| Crystal | Symmetry | System | Functional | Result |
|---|---|---|---|---|
| rhombohedral ScFeCo₂ | R-3m, No. 166 | - | DFT-PBE | formation energy -0.05 eV per atom |
| γ′-Fe₄C | - | +0.8% [110] uniaxial strain | AM05 | density of electronic states g(E) within roughly 0.2 eV on either side of the Fermi level 1.026 states/eV per atom; electron spin polarization in an energy window around EF -74.81 %; maximum spin magnetic moment on a single atom 3.036 Bohr magnetons |